Computed values

1. Ba2AuZn3Ga4 (P-4m2): r2SCAN meta-GGA plasma frequency 4.74 eV, rms Fermi velocity 6.28 ×10⁵ m/s, resistivity times mean free path 14.5 ×10⁻¹⁶ Ω m², lowest plasma frequency 3.65 eV, highest plasma frequency 5.21 eV, resistivity times mean free path along best axis 11.8 ×10⁻¹⁶ Ω m²
2. TiMg₅ (Pmma): r2SCAN meta-GGA plasma frequency 3.09 eV, rms Fermi velocity 4.63 ×10⁵ m/s, resistivity times mean free path 26.2 ×10⁻¹⁶ Ω m², lowest plasma frequency 2.30 eV, highest plasma frequency 3.47 eV, resistivity times mean free path along best axis 21.3 ×10⁻¹⁶ Ω m²